Crystal  Symmetry  Case  Theory  N K-edge E0 (first inflection, FCH) [eV]  Full-core-hole first-peak position in N 1s XAS [eV]  X-ray absorption cross section at the first maximum of the nitrogen K edge in the full-core-hole approximation [Mb]  Energy of the strongest N K-edge peak (full core hole) [eV]
Sr5Si2N6  C2/c  element: N, hole: whole  r2SCAN, with a whole hole  397.1  403.8  1.672  403.8